Calculations on dolomite-type CaB$_2$SnO$_6$ with DFT (PBE) yield an E$_{form}$ of -2.43 eV per atom. With r2SCAN meta-GGA, we obtain for Pb$_7$S$_4$Se$_3$ in R3m, #160 (remark: doubtful: it includes the strain energy of another functional's geometry) an E$_{form}$ of -0.67 eV per atom. With r2SCAN meta-GGA, we obtain for MgZn$_5$O$_6$ in Cm, #8 (remark: doubtful: it includes the strain energy of another functional's geometry) an E$_{form}$ of -1.87 eV per atom. With DFT (PBEsol), we obtain for ordered Zr$_{0.5}$Hf$_{0.5}$O$_2$ in I$\bar{4}$m2, #119 an E$_{form}$ of -3.58 eV per atom. With MS2, we obtain for ordered CdS$_{0.5}$Se$_{0.5}$ in P3m1, #156 (remark: doubtful: it includes the strain energy of another functional's geometry) an E$_{form}$ of -0.59 eV per atom. With DFT (PBE), we obtain for Pb$_2$HfSnO$_6$ in I4/m, #87 (remark: doubtful: it includes the strain energy of another functional's geometry) an E$_{form}$ of -1.93 eV per atom. Calculations on ScB$_4$Al$_3$N$_8$ in Pm, #6 with DFT-LDA (remark: doubtful: it includes the strain energy of another functional's geometry) yield an E$_{form}$ of -1.54 eV per atom. Calculations on niobium mononitride in P6$_3$mc, #186 with PW91 (remark: doubtful: it includes the strain energy of another functional's geometry) yield an E$_{form}$ of -0.83 eV per atom. In the lab, NbN (phase not stated) shows a formation enthalpy of -235.9 kJ/mol (298 K). Calculations on Sc$_4$YN$_5$ in R$\bar{3}$m, #166 with DFT (PBE) yield an E$_{form}$ of -1.85 eV per atom. With rev-vdW-DF2, we obtain for ordered MoS$_{1.5}$Te$_{0.5}$ in P3m1, #156 an E$_{form}$ of -0.79 eV per atom. With MACE-MPA-0 (machine-learned potential), we obtain for FeNi in Pm$\bar{3}$m, #221 an E$_{form}$ of 0.06 eV per atom. With vdW-DF, we obtain for MoP2 in P63/mmc (remark: doubtful: it includes the strain energy of another functional's geometry) an E$_{form}$ of 0.46 eV per atom. With PET-MAD-S 1.6 (machine-learned potential), we obtain for HfZr$_2$Ti$_2$N$_5$ in R$\bar{3}$m, #166 an E$_{form}$ of -1.94 eV per atom. Calculations on Pb$_2$Zn$_2$S$_3$Te in P3m1, #156 with PET-OMat-S (machine-learned potential) yield an E$_{form}$ of -0.47 eV per atom. With DFT (PBEsol), we obtain for IrRuGeSi in Pmn2$_1$, #31 an E$_{form}$ of -0.50 eV per atom. Calculations on Pb$_2$Ge$_3$C$_5$ in C2, #5 with DFT (PBE) yield an E$_{form}$ of 0.85 eV per atom.